PBEsol run on Be2Zn2STe3 (R3m), +3.38% shear strain between [11-20] and [0001] finished: calculated E_gap = 0.7 eV
optB86b-vdW run on PbIrBa (#129), 4 GPa finished: mean density of states in a window of roughly ±0.2 eV centred on EF = 0.732 states/eV per atom
r²SCAN run on MnAl (manganese aluminum) (#221), uniaxial strain ε = +0.75% along [111] finished: magnetic moment per atom = 1.6 Bohr magnetons per atom
r²SCAN run on BiGa2MnO8 (#65) finished: volume = 11 Å³/atom